Calculations on Hf2Ta2V3C7 (R-3m) with DFT-PBEsol yield an incompressibility of 301 GPa.
Calculations on BaSrHfNbO6 (#216) with PBEsol+DMFT yield a maximum long-time d-shell magnetic moment in the paramagnetic phase of 0.364 μ_B and a largest instantaneous d-shell moment m_inst of 1.479 μ_B.
Calculations on a (100) slab of Y2IrSi2 (approximately 13 Å thick, indexed in the ordered unit cell, with Lu on the outermost Y sites) with DFT-PBEsol yield an electronic DOS in a window of about ±0.2 eV centered on the Fermi energy of 0.612 states/eV per atom.
With PBEsol+DMFT, we obtain for LaCoN3 (C2/m) a maximum long-time d-shell magnetic moment in the paramagnetic phase of 0.131 μ_B and a largest instantaneous d-shell moment m_inst of 1.372 μ_B.
Calculations on Ga2AlP2Sb (0 1 0) (#8) (thickness t = 8.0 Å) with DFT-HSE06 yield an electron affinity (EA) of 3.90 eV.
With DFT-r2SCAN, we obtain for RhCo6Pt (#123) a magnetic moment of 1.61 μB/atom.
With PET-OMat-S (machine-learned potential), we obtain for Sb substituting for Te (SbTe) in Ag2CdSnTe4 (#121) (substituted fraction x = 1/16) a ΔE_sub of 0.93 eV.
With vdW-DF2, we obtain for HfMnIr2 (#225) (remark: doubtful) an electronic DOS in a window of about ±0.4 eV centered on the Fermi energy of 0.501 states/eV per atom.
With DFT-r2SCAN, we obtain for a neutral native Ti interstitial (Ti_i) in Ti4C2AsSe (#187) (periodic cell with 32 atoms) a maximum displacement of a host atom from its unrelaxed position of 1.821 angstrom.
Calculations on Sn3As2S6 (10-11) (#147) (thickness t = 4.4 Å) with DFT-HSE06 yield an ionization energy of 4.90 eV.
With PET-MAD-S 1.6 (machine-learned potential), we obtain for RbBrF (#139) a G_VRH of 9.45 GPa, a Young's modulus (Voigt–Reuss–Hill average) of 24.94 GPa, an isotropic Poisson ratio (VRH) of 0.319, an aggregate compressional wave velocity VP of 3.051 km s⁻¹, a transverse wave speed cT in a polycrystalline solid of 1.573 km s⁻¹ and a Debye temperature from elastic wave velocities of 175.4 K.
Calculations on neutral antisite Ti on the Hf sublattice (TiHf) in HfTi2SiO8 (#35) (relative to the pure elements, supercell of 48 atoms) with DFT-HSE06 (remark: doubtful) yield a formation energy of 0.91 eV.